Computed values

Crystal & Space group & System & Method & Remark & Result \\
\hline
MgTiTa & P4/nmm & - & r2SCAN+SOC & doubtful: it includes the strain energy of another functional's geometry & E_form 0.06 eV per atom \\
LaMgPd2Hg & F222 & - & r²SCAN & - & lattice parameter along the a axis 5.786 Å; unit cell dimension b 5.775 Å; unit cell dimension c 12.94 Å; calculated density 8.859 g/cm^3; mean NN distance 2.821 Å; average nearest-neighbor distance around La (CN = 8) 3.184 Å \\
TaSn3SSe7 & Pm & - & r2SCAN+D3(BJ) & - & density of states within about 0.4 eV of the Fermi energy 0.185 states/eV per atom \\
Ba2Ti5O9 & P4/mmm & point defect Sr(Ba), on 1 of 4 sublattice sites & r2SCAN+SOC & - & substitution energy -0.08 eV \\